formula & system & theory & remark & result \\
\hline
Si dangling bond (backed by three N) with added Cl near the interface of SiO2 on Si3N4 (model 2) & 2.3 Å into the a-Si$_{3}$N$_{4}$ from interface 1 & HISS & one site in one model; the site was built around H, so may be tight; a lower structure may be missing; not checked against measurements & passivation reaction energy (negative if exothermic) exchanging atoms with Cl2 molecules (Fermi level at mid-gap of amorphous Si3N4) -3.10 eV; passivation reaction energy (negative if exothermic) from HCl, releasing 1/2 H2 (Fermi level at mid-gap of amorphous Si3N4) -2.08 eV \\
Ga dangling bond with three N back-bonds plus an added Cl atom near the interface between SiO$_{2}$ and the polar faces of Al$_{0.25}$Ga$_{0.75}$N & 0.6 Å into Al$_{0.25}$Ga$_{0.75}$N from its metal-face (0001) plane, which forms interface 1 with SiO$_{2}$ & HISS & one site in one model; the site was built around H, so may be tight; a lower structure may be missing; the passivant doesn't stay bonded at the defect; the defect moves or rebonds away from this site; not checked against measurements & passivation reaction energy (negative if exothermic) exchanging atoms with Cl2 molecules (Fermi level at mid-gap of Al0.25Ga0.75N) -1.36 eV; passivation reaction energy (negative if exothermic) from HCl, releasing 1/2 H2 (Fermi level at mid-gap of Al0.25Ga0.75N) -0.34 eV \\